Simulation summary

At the binary-encounter-Bethe (BEB) theory on G0W0 levels//ωB97X-D3(BJ) level, gaseous CoFCl2 (name: dichlorofluorocobalt) (remark: not checked against measurements) shows an electron-impact TICS at 200 eV of 8.84 Å², an electron-impact TICS at 500 eV of 5.60 Å² and an electron-impact TICS at 1000 eV of 3.52 Å². At the binary-encounter-Bethe (BEB) theory on G0W0 levels//ωB97X-D3(BJ) level, gaseous SO2Cl2 (name: sulfuryl chloride) (remark: not checked against measurements) shows an electron-impact TICS at 200 eV of 9.36 Å², an electron-impact TICS at 500 eV of 5.63 Å² and an electron-impact TICS at 1000 eV of 3.44 Å². According to binary-encounter-Bethe (BEB) theory on G0W0 levels//ωB97X-D3(BJ), gaseous XeF3 (name: xenon trifluoride) (remark: not checked against measurements) has an electron-impact TICS at 200 eV of 7.15 Å², an electron-impact TICS at 500 eV of 4.57 Å² and an electron-impact TICS at 1000 eV of 2.87 Å². At the binary-encounter-Bethe (BEB) theory on G0W0 levels//ωB97X-D3(BJ) level, gaseous W(CF3)F5 (name: pentafluoro(trifluoromethyl)tungsten) (remark: not checked against measurements) shows an electron-impact TICS at 200 eV of 13.5 Å², an electron-impact TICS at 500 eV of 9.09 Å² and an electron-impact TICS at 1000 eV of 5.83 Å².